[r²SCAN+D3(BJ)] trigonal ordered In0.25Ga0.75TlSe2 (P3m1), (0001) plane strained biaxially by -0.5%: volume = 28 Å³ per atom
[BLYP] Cu6Pd2BiSb (P-6m2) (remark: doubtful: it includes the strain energy of another functional's geometry): formation energy = 0.3 eV per atom
[PBEsol+DMFT] cubic perovskite BaFeO3, under uniaxial strain of +2.4% in the [001] direction, other dimensions fixed: largest lasting moment of a d shell in the paramagnet = 3.842 μB, largest instantaneous moment of a d shell = 3.994 μB
[DFT-PBEsol] PtAl5 (P-3m1): density of states within about 0.2 eV of the Fermi level = 0.391 states/eV per atom
[DFT-HSE06] tetragonal CeAsSb (P4/nmm): volume = 25 Å³ per atom
[DFT-HSE06] tetragonal ordered CoMoSi1.5Ge0.5 (P4mm): volume = 12 Å³ per atom
[MS1] orthorhombic germanium diselenide (Pbcn): density of states within about 0.4 eV of the Fermi level = 0.102 states/eV per atom
[optB88-vdW] Ag3ZrSe4 (Pmm2): theoretical band gap = 0.0 eV
[HSEsol] CsBi4Te6 (C2/m), +2% biaxial strain in the (100) plane, other dimensions held: electron effective mass = 0.35 electron masses
[SCAN] tetragonal W-Pt compound W2Pt3 (I4/mmm): density of states within about 0.2 eV of the Fermi level = 0.688 states/eV per atom
[AM05] LaPtAu2 (C2/c), at 1.5 GPa: volume = 21 Å³ per atom
[DFT-PBEsol] orthorhombic hafnium titanium vanadium oxide (Hf2TiVO8) (Pmmn): theoretical band gap = 0.0 eV
[r²SCAN+D3(BJ)] monoclinic GeCl3F3Si (C2/m): electron effective mass = 0.86 electron masses
[DFT-PBEsol] Ta3TiW2C3 (P3m1): lowest optical phonon at the zone centre (negative if imaginary) = 31.26 cm⁻¹
[DFT-r2SCAN] tetragonal Ag-Cu-Al compound Ag4Cu3Al (I4/mmm): density of states within about 0.2 eV of the Fermi level = 0.284 states/eV per atom, shear modulus (Hill average) = 33.35 GPa, Young's modulus (Hill average) = 91.81 GPa, elastic constant C11 = 146.0 GPa, elastic constant C12 = 114.2 GPa, elastic constant C13 = 115.7 GPa
[vdW-DF] BaCa2Zn2Ga2 (R-3m): density of states within about 0.2 eV of the Fermi level = 0.394 states/eV per atom